First-principles data

r2SCAN gives silicon carbide (SiC) in No. 216 (uniaxial tension along [100] superimposed on a constant hydrostatic pressure of 4 GPa, other stress components relaxed, stress and strain relative to the hydrostatic state) a shortest Si-C distance (among the unstrained crystal's neighbours, at the highest stress) of 2.09 Å and a longest Si-C distance (among the unstrained crystal's neighbours, at the highest stress) of 2.09 Å.